* ZnInGaO₄ [R3m], point defect Na_In, ordered approximant, net defect charge -2 e, 1×10²⁶ defects/m³, e-ph scattering omitted: HSE06 (partly with r²SCAN force constants) + T-matrix and Boltzmann transport (remark: the same calculation in r2SCAN missed its lab check on dopants that give free carriers; the change in the bonds probably reaches beyond the atoms calculated; the real, disordered material conducts heat much less well) average phonon-defect relaxation rate 1/τ at 0.5 THz, mass mismatch only 0.0090 ns⁻¹, average phonon-defect relaxation rate 1/τ at 1 THz, mass mismatch only 0.13 ns⁻¹, average phonon-defect relaxation rate 1/τ at 1.5 THz, mass mismatch only 0.66 ns⁻¹, average phonon-defect relaxation rate 1/τ at 2 THz, mass mismatch only 1.6 ns⁻¹, average phonon-defect relaxation rate 1/τ at 3 THz, mass mismatch only 12 ns⁻¹, average phonon-defect relaxation rate 1/τ at 4 THz, mass mismatch only 27 ns⁻¹
* clean Si(001)-2×1, with one C atom in the nearest like top site that isn't bonded to the site, reaction AsH3(g) → AsH2* + H* (dissociative adsorption) at the two atoms of one dimer (bare Si and bare Si), 2.36 nm² cell: HSE06-D3(BJ)//r²SCAN+rVV10 (remark: not checked against measurements) adsorption energy before reaction, E(adsorbed) − E(separated) -1.15 eV, product energy referenced to the separated reactants -2.60 eV
* amorphous Al₂O₃ with 7.2×10¹⁴ OH/cm², bis(tert-butylimido)bis(dimethylamido)molybdenum adsorbed on a full inhibitor layer of (dimethylamino)trimethylsilane (bound by SiMe3(NMe2) + H* → SiC3H9* + C2H7N; 2.7 per nm²), less one molecule per cell,, surface cell area 1.11 nm², p = 10 Pa: transition-state theory on HSE06-D3(BJ)//r²SCAN+rVV10 (remark: not checked against measurements; crowded by its periodic images; one patch of a glass that a learned potential made; the slab has a lower form; with estimated vibrations) log10(equilibrium coverage) of the molecularly adsorbed species at 250 °C, as a fraction of sites and with reactions neglected -4.9
* the reaction Ta((CH3)3CN)(N(CH3)2)(NH2)* → Ta((CH3)3CN)(NH2)* + N(CH3)2* on N-terminated ε-TaN(10-11): harmonic transition-state theory on RPBE//rev-vdW-DF2 log10 of the forward rate constant in s⁻¹ at 200 °C 1.1, log10 of the forward rate constant in s⁻¹ at 300 °C 3.1, log10 of the forward rate constant in s⁻¹ at 400 °C 4.4, log10 of the reverse reaction rate per site in s⁻¹ at unit coverages and 300 °C 0.9